Compound & Method & Remark & φ$_{Bn}$ [eV] & φ$_{Bp}$ [eV] \\
\hline
interface between HfCo$_{2}$ and 3C-SiC(001) & r2SCAN with HSE06 band edges & this method failed its lab check & 0.66 & 1.56 \\